{"compound": "amorphous InGaZnO4 (cooled at 270 K/ps)", "system": "O atom (bonded to 2 In and 1 Ga; 3.96 Å from the defect) at interstitial H (charge -1; as H on metal; nearest metals Ga at 1.6 Å, Ga at 2.2 Å, In at 2.2 Å, Ga at 2.8 Å and Zn at 3.0 Å)", "method": "LAK on r2SCAN geometries", "remark": "such values missed their lab check; a learned potential made the glass; usually not the lowest form at this charge", "C_Q(¹⁷O) [MHz]": 4.42}